{"compound": "monoclinic Zr3Cr2N5", "space_group": "C2/m", "system": "neutral v_Zr (site 2 of 2), simulation box of 30 atoms", "method": "DFT (LDA)", "electronic density of states near the Fermi level (within about 0.4 eV) [states/eV per atom]": 0.272, "electron spin polarization in an energy window around EF [%]": -0.76, "total magnetic moment per cell [μ_B]": 14.5, "maximum site-projected spin moment [μ_B]": 2.628}
{"compound": "Pd5Au7", "system": "(100)-oriented film, approximately 13 Å in thickness, {10-12}-oriented in the parent hexagonal frame, cadmium in place of the outermost gold", "method": "DFT-PBEsol", "WF [eV]": 4.90}
{"compound": "C40 TaSi2 (11-20)", "system": "7.9 Å thick film", "method": "DFT-r2SCAN", "electronic density of states near the Fermi level (within about 0.2 eV) [states/eV per atom]": 0.455}
{"compound": "AuSn3Te4", "space_group": "R3m", "system": "neutral Te-on-Au antisite, 32-atom cell, from the pure elements", "method": "AM05", "remark": "doubtful: it includes the strain energy of another functional's geometry", "E_form [eV]": 0.29}
{"compound": "Ti2AlN", "space_group": "P63/mmc", "method": "HISS", "electronic density of states near the Fermi level (within about 0.4 eV) [states/eV per atom]": 0.317}
{"compound": "monoclinic Pr2Ag2O5", "space_group": "C2/m", "method": "SevenNet-0 (machine-learned potential)", "atomic volume [Å3/atom]": 15.4}
{"compound": "Sr2Ca2Bi2S", "space_group": "I4/mmm", "system": "(100) surface, 5.2 Å film", "method": "WC", "remark": "doubtful: it includes the strain energy of another functional's geometry", "surface energy γ [J/m2]": 0.54}
{"compound": "orthorhombic LiLaSn2", "space_group": "Cmcm", "method": "DFT-r2SCAN", "atomic volume [Å3/atom]": 25.3}